DFT results

NH2/NH-terminated β-Si3N4(0001) with 6.0 NH2 nm⁻² and 6.0 NH nm⁻², surface N atom (bonded to 2 Si, and to Al of the adsorbate; 1.4 Å below the adsorbate-free surface's top heavy atom) beside the adsorbed product of the step N-H* + AlMe2(OiPr) → N-AlMe(OiPr)* + CH4, coverage 0.67 per nm²; PBEsol ΔSCF on r2SCAN+rVV10 geometries (remark: its lab check passed, but had no case like this; the product may have lower forms); BE(N 1s) relative to E_vac of the surface prior to adsorption (single-line experimental calibration) 400.09 eV; EB(N 1s) − EB(substrate N 1s) -0.46 eV
dehydrated amorphous SiO2 with strained, exposed Si sites and 1.4 free OH/nm², N atom (bonded to H, C and N) of intact adsorbed 1,2,4-triazole, coverage 0.69 per nm²; PBEsol ΔSCF on r2SCAN+rVV10 geometries (remark: its lab check passed, but had no case like this; one small patch, and a learned potential made the glass; the surface is metastable, as it has a lower form; less sure, as electrons probably drifted into a level that the hole pulls down); BE(N 1s) relative to E_vac of the surface prior to adsorption (single-line experimental calibration) 409.10 eV